Computed values

## amorphous oxide with a metal composition of In:Ga:Zn = 1:3:6, In atom (with a share of the trapped electrons; neighbours O at 2.06, 2.11 and 2.18 Å; nearest metal Ga at 2.63 Å; 1.62 Å from the defect) at an O vacancy (charge 0; the missing O was bonded to 1 In, 1 Ga and 2 Zn; nearest metals In at 1.6 Å, Ga at 1.9 Å, Zn at 2.1 Å, Zn at 2.1 Å and Zn at 3.5 Å)
HSE06 on r2SCAN geometries results
remark: such values missed their lab check, which had only other elements; a learned potential made the glass
quadrupole coupling constant C_Q of ¹¹⁵In: -296 MHz
η (EFG): 0.82

## TiAl (P4/mmm), Cl migration by the interstitial mechanism, in the slowest direction, within the (001) plane
r2SCAN+rVV10 + harmonic transition-state theory on rescaled r2SCAN geometries and vibrations results
remark: not checked against measurements; run without spin, though r2SCAN would give the crystal moments; most of the impurity would be trapped at vacancies, so a measured diffusivity would be lower
log10 of the diffusion coefficient in m²/s at 100 °C: -29.1
log10 of the diffusion coefficient in m²/s at 400 °C: -18.8
log10 of the diffusion coefficient in m²/s at 800 °C: -14.0
effective activation energy of diffusivity, −k_B d(ln D)/d(1/T), at 400 °C: 1.72 eV
log10 of the diffusion pre-exponential factor D_0 (m²/s) at 400 °C: -5.9